First-principles data

Formula; Symmetry; Method; Remark; Formation enthalpy [eV atom⁻¹]
Ti-Pt-Cu compound Ti4PtCu; P4/mmm; BEEF-vdW; -; -0.37
MgGeP2; I-42d; DFT-LDA; -; -0.31
Bi2ScO4F; C2/m; r2SCAN meta-GGA; -; -2.26
CaPd2As4; I4/mmm; r2SCAN meta-GGA; -; -0.42
BaSr5Se3Te3; Cm; DFT (PBEsol); -; -1.90
PtCl3I; C2/m; PET-MAD-S 1.6+D3(BJ) (machine-learned potential); doubtful; -0.61
TaRuSb (tantalum ruthenium antimonide); F-43m; SCAN+rVV10; -; -0.52
Ga2PSb; Cm; SCAN+rVV10; -; -0.24
Li2BeGeSe4; I-4; TM; -; -0.82
LiBa2CuO4 (lithium barium copper oxide); P4/mmm; SevenNet-l3i5 (machine-learned potential); -; -1.82
Tl2Au4SbBi; Fmmm; WC; doubtful: it includes the strain energy of another functional's geometry; 0.11
Mo-Pt-Cu compound Mo2PtCu; Pmm2; RPA@r2SCAN; -; -0.07